Computed values

r2SCAN+U gives ScInMo2O8 (space group P-3m1) a hole mass (in the ab plane) of 13 m_e and a hole mass (along c) of 1.2 m_e.